First-principles data

Pb6S5Se (C2/m), (100) surface, 19.2 Å film | MACE-MPA-0 (machine-learned potential) | surface energy σ: 0.3 J/m2
GaAl4Sb5 (Imm2) | SevenNet-l3i5 (machine-learned potential) | formation energy from the elements: -0.2 eV per atom
In4PSb3 (Pmm2) | PBEsol | B_0: 47 GPa
chalcopyrite copper gallium diselenide(110), 4.0 Å thick layer | PET-MAD-S 1.6+D3(BJ) (machine-learned potential) | surface energy σ: 0.5 J/m2
rock salt gallium arsenide | PBE | lattice constant a: 5.398 Å | ρ_calc: 6.108 g/cc | mean NN distance: 2.699 Å | mean separation ⟨d⟩ between gallium and its 6 closest neighbors: 2.699 Å; vs expt.: GaAs (cubic, F-43m): density 5307 kg/m³ (single crystal)
Bi2Ca4O(100) (I4/mmm), 11.7 Å thick layer | PBEsol | mean NN distance: 2.669 Å | slab thickness d between the centres of the outermost atoms: 9.799 Å | shortest nearest-neighbor distance: 2.273 Å
NiSi2Ti, (100)-oriented film, ≈8-Å-thick layer, indices in the ordered crystal's lattice basis | PBEsol | E_vac − E_F: 4.3 eV
zinc blende gallium nitride(110), 11.1 Å thick layer | PET-OMat-S (machine-learned potential) | surface energy σ: 1.7 J/m2
indium oxide(100) (C2/m), 5.8 Å thick layer | r2SCAN+D3(BJ) | computed electronic band gap: 1.2 eV; vs expt.: In2O3 (Ia-3): optical gap 3.75 eV (direct, undoped)
CdO8Sn2Zn3 (Imm2), neutral Sn self-interstitial, 28 atoms/cell | HSE06@PBE | computed largest gap near E_F: 1.469 eV | computed ε(lowest unoccupied) − ε(highest occupied): 1.469 eV
BiGe2Sb3Te8 (Pm), 2D sheet, 1-layer-thick film | HSE06@PBE | computed electronic band gap: 0.7 eV
ordered Hg0.8Zn0.2Se (R3m) | PET-OMat-S (machine-learned potential) | modulus of rigidity (Hill average): 15.82 GPa | modulus of elasticity (Hill average): 42.26 GPa | Poisson's ratio (Hill): 0.336 | isotropic aggregate V_P: 2.993 km s⁻¹ | polycrystalline transverse sound velocity: 1.488 km s⁻¹ | Debye temperature derived from elastic moduli: 161.2 K